{"compound": "Au5Mg", "space_group": "C2/m", "method": "r2SCAN", "DOS at E_F with SOC [per eV per atom]": 0.29}
{"compound": "Ca4BaGe3", "space_group": "P4/mmm", "method": "r2SCAN", "ε′(633 nm)": 10, "imaginary part of the dielectric function at 633 nm": 8.6}
{"compound": "PtFe2Ba4O10", "space_group": "Cmce", "method": "r2SCAN+U", "N_v at room temperature [cm^-3]": 9.6e+19, "energy separation to the next valence band of the same spin [eV]": 0.00, "absolute energy difference between the majority- and minority-spin VBMs [eV]": 0.35}
{"compound": "Bi4PdNi2", "space_group": "C2/m", "method": "r2SCAN", "DOS at E_F with SOC [per eV per atom]": 0.53}
{"compound": "Na6O5AsI", "space_group": "F-43m", "method": "r2SCAN", "occupation n_5p per I atom": 5.6, "band center ε_5p − E_VBM of occupied I states [eV]": -2.22}
{"compound": "NpFe2CaO6", "space_group": "P1", "method": "r2SCAN+U", "shortest Fe–O bond length [Å]": 1.99, "shortest Np–O bond length [Å]": 2.02, "shortest Ca–O bond length [Å]": 2.27}
{"compound": "CrTa7", "space_group": "R-3m", "method": "r2SCAN", "nearest-neighbour spacing d(Cr–Cr) [Å]": 2.78, "shortest Ta–Cr bond length [Å]": 2.80, "nearest-neighbour spacing d(Ta–Ta) [Å]": 2.80}
{"compound": "Rb4V6O24Te3", "space_group": "R-3c", "method": "r2SCAN", "formation energy per atom [eV/atom]": -2.15}